First-principles data

wurtzite AlN, C substitutional on Al (C_Al), q = +1, defect density 1×10²⁰ cm⁻³, without phonon-carrier scattering, orientational average by HSE06 (partly with r2SCAN force constants) + T-matrix and Boltzmann transport (remark: the same calculation in r2SCAN missed its lab check on dopants that give free carriers) => phonon thermal conductivity at 300 K with the defect's mass mismatch but unchanged force constants 297 W m-1 K-1
wurtzite GaN (P6₃mc), V_N, direction-averaged, defect charge +1, carrier-phonon scattering not included by r2SCAN + T-matrix and Boltzmann transport (remark: this method missed its lab check on dopants that give free carriers; the defect's scattering is probably a little low; a lower structure may have been missed; this charge state may not be the stable one) => κ_L at 300 K with 1 × 10¹⁷ defects/cm³ 239 W m-1 K-1, κ_lat(300 K) at a defect concentration of 1×10¹⁸ cm⁻³ 231 W m-1 K-1, phonon thermal conductivity at 300 K and a defect density of 1 × 10¹⁹ cm⁻³ 185 W m-1 K-1, κ_latt(300 K) at a defect concentration of 1×10²⁰ cm⁻³ 93.5 W m-1 K-1, lattice thermal conductivity (LTC) with 1 × 10^21 defects/cm^3 at T = 300 K 34.2 W m-1 K-1
c-BN, In substitutional on B (In_B), neutral defects at 1e20 cm⁻³ by PBEsol (partly with r2SCAN force constants) + T-matrix and Boltzmann transport (remark: the same calculation in r2SCAN missed its lab check; from a small supercell, whose images affect the defect strongly) => phonon thermal conductivity at 300 K with the defect's mass mismatch but unchanged force constants 337 W m-1 K-1, lattice thermal conductivity at 300 K with defect scattering from force-constant changes only 450 W m-1 K-1
3C-SiC (F4̄3m), Nb substitutional on Si (Nb_Si), defects of charge +1, ignoring scattering from mobile carriers by r2SCAN + T-matrix and Boltzmann transport (remark: this method missed its lab check on dopants that give free carriers; the defect's scattering is probably a little low; may not be converged in the phonon mesh; rough, as it's largely extrapolated to long waves) => lattice thermal conductivity (LTC) with 1 × 10^21 defects/cm^3 at T = 300 K 78.7 W m-1 K-1
rutile GeO₂, In substitutional on Ge (In_Ge), q = -1, defect density 1×10²⁰ cm⁻³, without phonon-carrier scattering, orientational average by HSE06 (partly with r2SCAN force constants) + T-matrix and Boltzmann transport (remark: the same calculation in r2SCAN missed its lab check on dopants that give free carriers; the defect's scattering is probably a little low) => lattice thermal conductivity at 300 K with defect scattering from force-constant changes only 45.0 W m-1 K-1
zinc-blende GeSi, In substitutional on Ge (In_Ge), ordered approximant, net defect charge -1 e, 1×10²⁶ defects/m³, e-ph scattering omitted by PBEsol (partly with r2SCAN force constants) + T-matrix and Boltzmann transport (remark: the same calculation in r2SCAN missed its lab check on dopants that give free carriers; the real, disordered material conducts heat much less well) => 300 K lattice thermal conductivity with phonon MFPs boundary-limited to 20 nm 7.66 W m-1 K-1, 300 K lattice thermal conductivity with phonon MFPs boundary-limited to 100 nm 16.0 W m-1 K-1, 300 K lattice thermal conductivity with phonon MFPs boundary-limited to 1000 nm 30.1 W m-1 K-1
beta-Si₃N₄ (P6₃/m), V_N, N position 2c on the triad axis, defect charge +1, n_defect = 1 × 10²⁰ cm⁻³, carrier–phonon scattering omitted by r2SCAN + T-matrix and Boltzmann transport (remark: this method missed its lab check on dopants that give free carriers; the defect's scattering is probably a little low; this method makes the pure crystal's conductivity far too high; a lower structure may have been missed; this charge state may not be the stable one) => κ_L (⊥ c, 300 K) 75.8 W m-1 K-1, lattice thermal conductivity along the c axis at 300 K 164 W m-1 K-1
alpha-Ga₂O₃ (R3̄c), P substitutional on O (P_O), direction-averaged, defect charge -1, carrier-phonon scattering not included by PBEsol (partly with r2SCAN force constants) + T-matrix and Boltzmann transport (remark: the same calculation in r2SCAN missed its lab check on dopants that give free carriers; the defect's scattering is probably a little low) => κ_L at 300 K with 1 × 10¹⁷ defects/cm³ 15.2 W m-1 K-1, κ_lat(300 K) at a defect concentration of 1×10¹⁸ cm⁻³ 15.2 W m-1 K-1, phonon thermal conductivity at 300 K and a defect density of 1 × 10¹⁹ cm⁻³ 14.8 W m-1 K-1, κ_latt(300 K) at a defect concentration of 1×10²⁰ cm⁻³ 12.1 W m-1 K-1, lattice thermal conductivity (LTC) with 1 × 10^21 defects/cm^3 at T = 300 K 6.68 W m-1 K-1
zinc-blende GaAs, H substitutional on As (H_As), charge state -2, H relaxed off-center, resembling an interstitial–vacancy pair, free-carrier scattering neglected by HSE06 (partly with r2SCAN force constants) + T-matrix and Boltzmann transport (remark: the same calculation in r2SCAN missed its lab check on dopants that give free carriers; the defect's scattering is probably a little low; may not be converged in the phonon mesh; rough, as it's largely extrapolated to long waves; from a small supercell, whose images affect the defect strongly; rough, as an atom is too loosely held to be harmonic) => lattice thermal conductivity (LTC) with 1 × 10^21 defects/cm^3 at T = 300 K 1.84 W m-1 K-1
bixbyite In2O3 (Ia-3), interstitial H, charge +1, no free-carrier scattering, 1e20 defects/cm³ by r2SCAN + T-matrix and Boltzmann transport (remark: this method missed its lab check on dopants that give free carriers; the defect's scattering is probably a little low) => lattice thermal conductivity at 300 K with defect scattering from force-constant changes only (defect mass neglected) 12.8 W m-1 K-1
C (Fd-3m), Cd on C's site, charge -2, no free-carrier scattering by PBEsol (partly with r2SCAN force constants) + T-matrix and Boltzmann transport (remark: the same calculation in r2SCAN missed its lab check on dopants that give free carriers; rough, as it's largely extrapolated to long waves; from a small supercell, whose images affect the defect strongly) => lattice thermal conductivity (LTC) with 1 × 10^21 defects/cm^3 at T = 300 K 112 W m-1 K-1
zinc-blende InAs (F4̄3m), Sn substitutional on In (Sn_In), charge +1, defect conc. 1E20 cm-3, w/o free-carrier scattering by HSE06 (partly with r2SCAN force constants) + T-matrix and Boltzmann transport (remark: the same calculation in r2SCAN missed its lab check on dopants that give free carriers) => phonon thermal conductivity at 300 K with the defect's mass mismatch but unchanged force constants 27.2 W m-1 K-1
c-Si, C on a lattice site (C_Si), neutral defects at 1e20 cm⁻³ by PBEsol (partly with r2SCAN force constants) + T-matrix and Boltzmann transport (remark: the same calculation in r2SCAN missed its lab check) => phonon thermal conductivity at 300 K with the defect's mass mismatch but unchanged force constants 120 W m-1 K-1, lattice thermal conductivity at 300 K with defect scattering from force-constant changes only 104 W m-1 K-1
ZnInGaO₄ (R3m), As substitutional on In (As_In), orientationally averaged, ordered configuration, 1×10²⁰ cm⁻³ defects in the +2 charge state, without scattering by free carriers by HSE06 (partly with r2SCAN force constants) + T-matrix and Boltzmann transport (remark: the same calculation in r2SCAN missed its lab check on dopants that give free carriers; the defect's scattering is probably a little low; the real, disordered material conducts heat much less well) => lattice thermal conductivity at 300 K with defect scattering from force-constant changes only 22.0 W m-1 K-1
α-Al₂O₃ (R3̄c), Mo substitutional on Al (Mo_Al), defect conc. 1E20/cm³, zero charge, 3 unpaired e⁻, directional avg. by HSE06 (partly with r2SCAN force constants) + T-matrix and Boltzmann transport (remark: the same calculation in r2SCAN missed its lab check; leaves out scattering by the defect's spin or reorientation) => 300 K lattice thermal conductivity with phonon MFPs boundary-limited to 20 nm 11.0 W m-1 K-1, 300 K lattice thermal conductivity with phonon MFPs boundary-limited to 100 nm 17.0 W m-1 K-1, 300 K lattice thermal conductivity with phonon MFPs boundary-limited to 1000 nm 24.5 W m-1 K-1
zinc-blende BAs, interstitial N (Nᵢ), charge +1, defect conc. 1E20 cm-3, w/o free-carrier scattering by PBEsol (partly with r2SCAN force constants) + T-matrix and Boltzmann transport (remark: the same calculation in r2SCAN missed its lab check on dopants that give free carriers; from a small supercell, whose images affect the defect strongly; rough, as an atom is too loosely held to be harmonic; rough, as its distortion may be an artifact of one k-point) => 300 K lattice thermal conductivity with phonon MFPs boundary-limited to 20 nm 17.9 W m-1 K-1, 300 K lattice thermal conductivity with phonon MFPs boundary-limited to 100 nm 44.8 W m-1 K-1, 300 K lattice thermal conductivity with phonon MFPs boundary-limited to 1000 nm 79.3 W m-1 K-1